1. low-density a-InGaZnO4 (ρ = 5.24 g/cm³), O atom (bonded to 2 In, 1 Ga and 1 Zn; 2.79 Å from the defect) at interstitial H (charge -1; as H on metal; nearest metals In at 1.8 Å, Zn at 2.0 Å, Zn at 2.4 Å, Zn at 2.5 Å and In at 3.2 Å): HSE06 on r²SCAN geometries (remark: such values missed their lab check; a learned potential made the glass; usually not the lowest form at this charge) ¹⁷O QCC (C_Q) 4.55 MHz